Compound; Space group; System; Method; Lowest zone-centre optic mode frequency (negative when imaginary) [cm⁻¹]
Mn2AsCl; P-6m2; -; MACE-MPA-0 (machine-learned potential); -47.04
zinc-blende GaAs; F-43m; -4.5% uniaxial strain along [111]; GFN1-xTB (tight binding); 215.3